HSE06 predicts that Y5NiTe4 (space group I4/m) has a formation energy of -1.32 eV/atom.
HSE06+D3(BJ) gives ScSb$_{3}$S$_{3}$Te$_{3}$ (space group Pm, no. 6) (remark: doubtful: it includes the strain energy of another functional's geometry) a formation energy of -0.59 eV/atom.
PBEsol predicts that PbYb$_{3}$C (space group Pm$\bar{3}$m, no. 221) has a formation energy of -0.19 eV/atom.
r2SCAN+D3(BJ) predicts that C$_{5}$N$_{4}$ (space group R3c, no. 161) has a formation energy of 0.67 eV/atom.
r2SCAN predicts that Co$_{4}$Ir$_{2}$MoTa (space group Cmmm, no. 65) (remark: doubtful: it includes the strain energy of another functional's geometry) has a formation energy of -0.15 eV/atom.
r2SCAN+rVV10 predicts that VNbS$_{2}$Se$_{2}$ (space group P$\bar{3}$m1, no. 164) has a formation energy of -1.06 eV/atom.
PBEsol+D3 predicts that Cs$_{3}$SbO$_{4}$ (space group Imm2, no. 44) (remark: doubtful: it includes the strain energy of another functional's geometry) has a formation energy of -1.67 eV/atom.
MS-PBEl gives Co$_{2}$Se$_{3}$ (cobalt(III) selenide) (space group R$\bar{3}$, no. 148) (remark: doubtful: it includes the strain energy of another functional's geometry) a formation energy of -0.31 eV/atom.
PBEsol gives Lu3IrCo2 (space group P-3m1) a formation energy of -0.44 eV/atom.
PBEsol gives WTa$_{3}$CN$_{2}$ (space group Imm2, no. 44) a formation energy of -0.78 eV/atom.
PBEsol predicts that Zn$_{2}$CoFeHf$_{8}$ (space group I4/mmm, no. 139) has a formation energy of -0.20 eV/atom.
r2SCAN gives PbCaBa (space group P4/nmm, no. 129) a formation energy of -0.78 eV/atom.